We ran SevenNet-l3i5 (machine-learned potential) on Ti$_2$FeCo$_2$ (No. 71) and found that its VRH shear modulus G is 31.82 GPa, its Hill Young's modulus E$_H$ is 88.41 GPa, its Hill-averaged Poisson ratio is 0.389, its longitudinal wave speed c$_L$ in a polycrystal is 5.160 km s⁻¹, its speed of sound (shear waves, polycrystal) is 2.198 km s⁻¹ and its elastic-constant Debye temperature T$_D$ is 310.0 K.

We ran EAM (force field) on MoAl$_5$ (No. 155) (remark: doubtful: it relaxed to a cell whose proportions differ from the given one's by over 8%) and found that its VRH shear modulus G is 20.38 GPa, its Hill Young's modulus E$_H$ is 55.85 GPa, its C11 is 104.2 GPa, its C12 is 59.43 GPa, its C13 is 45.64 GPa and its C33 is 137.0 GPa.

We ran optB88-vdW on HfS2 (P-3m1) (on the lattice of HfSe2) and found that its VRH shear modulus G is 15.39 GPa, its Hill Young's modulus E$_H$ is 34.04 GPa, its C11 is 107.9 GPa, its C12 is 11.98 GPa and its C13 is -2.75 GPa.

When Ca$_4$Pd$_4$AlCd (No. 47) is calculated with PET-OMat-S (machine-learned potential), the VRH shear modulus G is 22.37 GPa, the Hill Young's modulus E$_H$ is 59.54 GPa, the Hill-averaged Poisson ratio is 0.331, the longitudinal wave speed c$_L$ in a polycrystal is 4.089 km s⁻¹, the speed of sound (shear waves, polycrystal) is 2.056 km s⁻¹ and the elastic-constant Debye temperature T$_D$ is 242.2 K.

When Zr2RhCo (R-3m) is calculated with PET-OMat-S (machine-learned potential), the VRH shear modulus G is 20.79 GPa, the Hill Young's modulus E$_H$ is 59.62 GPa, the ω$_{max}$(Γ) of the simulation cell is 192.2 1/cm, the Hill-averaged Poisson ratio is 0.434, the longitudinal wave speed c$_L$ in a polycrystal is 4.615 km s⁻¹ and the speed of sound (shear waves, polycrystal) is 1.579 km s⁻¹.

We ran PBEsol on Sr3Zn2P4 (C2/m) and found that its VRH shear modulus G is 38.66 GPa, its Hill Young's modulus E$_H$ is 95.31 GPa, its Hill-averaged Poisson ratio is 0.233, its longitudinal wave speed c$_L$ in a polycrystal is 5.076 km s⁻¹, its speed of sound (shear waves, polycrystal) is 2.996 km s⁻¹ and its elastic-constant Debye temperature T$_D$ is 351.8 K.

We ran PET-OMAD-S (machine-learned potential) on MgCdHg$_2$S$_4$ (No. 25) and found that its VRH shear modulus G is 16.12 GPa, its Hill Young's modulus E$_H$ is 44.26 GPa, its Hill-averaged Poisson ratio is 0.373, its longitudinal wave speed c$_L$ in a polycrystal is 3.747 km s⁻¹, its speed of sound (shear waves, polycrystal) is 1.686 km s⁻¹ and its elastic-constant Debye temperature T$_D$ is 195.2 K.

When Cu$_6$AlSn (No. 187) (on the lattice of Cu6InSn) is calculated with SevenNet-l3i5 (machine-learned potential), the VRH shear modulus G is 22.56 GPa, the Hill Young's modulus E$_H$ is 62.12 GPa, the C11 is 105.3 GPa, the C12 is 67.89 GPa, the C13 is 71.48 GPa and the C33 is 129.3 GPa.

When RePd$_5$Sn (No. 123) is calculated with PET-OMat-S (machine-learned potential), the VRH shear modulus G is 57.11 GPa, the Hill Young's modulus E$_H$ is 152.3 GPa, the C11 is 211.0 GPa, the C12 is 130.2 GPa, the C13 is 123.8 GPa and the C33 is 196.3 GPa.

We ran PET-MAD-S 1.6 (machine-learned potential) on ScNb$_2$In$_3$ (No. 65) and found that its VRH shear modulus G is 37.88 GPa, its Hill Young's modulus E$_H$ is 99.88 GPa, its Hill-averaged Poisson ratio is 0.319, its longitudinal wave speed c$_L$ in a polycrystal is 4.262 km s⁻¹, its speed of sound (shear waves, polycrystal) is 2.200 km s⁻¹ and its elastic-constant Debye temperature T$_D$ is 268.6 K.

We ran GFN1-xTB (tight binding) on Pb$_5$Se$_5$O (No. 12) and found that its VRH shear modulus G is 24.96 GPa, its Hill Young's modulus E$_H$ is 67.04 GPa, its Hill-averaged Poisson ratio is 0.343, its longitudinal wave speed c$_L$ in a polycrystal is 3.436 km s⁻¹, its speed of sound (shear waves, polycrystal) is 1.680 km s⁻¹ and its elastic-constant Debye temperature T$_D$ is 192.9 K.

We ran PET-MAD-S 1.6 (machine-learned potential) on RbK2Cu3Bi2 (R-3m) and found that its VRH shear modulus G is 11.14 GPa, its Hill Young's modulus E$_H$ is 28.31 GPa, its C11 is 33.76 GPa, its C12 is 13.17 GPa, its C13 is 13.87 GPa and its C33 is 36.44 GPa.